{"formula": "FeIn2Se4 (iron indium selenide)", "sg": "I-42m", "case": "(101) face, 5.1 Å thick layer", "xc": "PET-OMat-S (machine-learned potential)", "surface energy [J/m2]": 0.22}
{"formula": "Sc3Ru4In intermetallic", "sg": "C2/m", "xc": "DFT-HSE06", "density of states within about 0.4 eV of the Fermi level [states/eV per atom]": 0.471}
{"formula": "Cs5F4Cl(100) surface", "sg": "C2/m", "case": "12.5 Å thick layer", "xc": "DFT-PBEsol", "ionization energy [eV]": 4.66}
{"formula": "Fe3PtNi2 intermetallic", "sg": "P4/mmm", "case": "(110) face, 7.3 Å thick layer", "xc": "DFT-r2SCAN", "remark": "doubtful", "spin polarisation near the Fermi level [%]": -65.47}
{"formula": "MgCdZn2Te4", "sg": "R3m", "case": "neutral Mg vacancy, 32-atom cell", "xc": "DFT-r2SCAN", "mean outward shift of the defect site's first shell of neighbours [Å]": -0.146, "largest shift of a host atom [Å]": 0.164}
{"formula": "Rb2NaMnH6 (rubidium sodium manganese hydride)", "sg": "P-3m1", "xc": "MACE-MPA-0+D3(BJ) (machine-learned potential)", "formation energy [eV/atom]": -0.23}
{"formula": "ErPd2In", "sg": "Fm-3m", "case": "neutral Pd vacancy, 32-atom cell, from the pure elements", "xc": "DFT-PBEsol", "remark": "doubtful: the run may have ended in a false, metastable or unconverged electronic or spin state", "formation energy [eV]": 1.39}
{"formula": "Sn2Nb2O7 (tin niobium oxide)", "sg": "C2/m", "case": "Ga_{Sn} center, 25% Ga substitution", "xc": "DFT (LDA)", "net spin moment of the cell [μB]": 1}
{"formula": "Au2Cu4Sn3Bi3 intermetallic", "sg": "P3m1", "xc": "r²SCAN+SOC", "density of states within about 0.4 eV of the Fermi level [states/eV per atom]": 0.391}
{"formula": "PtAu8", "sg": "I4/mmm", "xc": "DFT-PBEsol", "volume [Å³/atom]": 16.7}
{"formula": "Ti4Zn intermetallic", "sg": "I4/mmm", "xc": "DFT (LDA)", "density of states within about 0.4 eV of the Fermi level [states/eV per atom]": 1.280}
{"formula": "BaCu2HfSe4", "sg": "I222", "case": "(001) surface, 12.7 Å film", "xc": "HISS", "remark": "doubtful: it includes the strain energy of another functional's geometry", "surface energy [J/m2]": 0.19}